Calculated properties

Within HSE06 on r²SCAN geometries, 4H-SiC (P63mc) doped with tin to 3.0×10²¹ cm⁻³ (6.25% of the carbon sites) (ordered neutral h-site dopants, 4 Si neighbors, undoped-host lattice (r2SCAN), site sym. 3m, w/o SOC) (remark: not checked against measurements; another form is close in energy, and other methods may prefer it; the doped cell is a semimetal) is found to have a calculated mean energy of the fourth-lowest impurity band in the gap (above the valence band edge) of 2.96 eV, a calculated bottom of the fourth-lowest impurity band in the gap (above the valence band edge) of 2.63 eV, a calculated top of the fourth-lowest impurity band in the gap (above the valence band edge) of 3.47 eV, a filling of the fourth-lowest impurity band in the gap of 11 %, a share on Sn of the fourth-lowest impurity band in the gap of 36 % and a share on Sn's neighbors of the fourth-lowest impurity band in the gap of 24 %.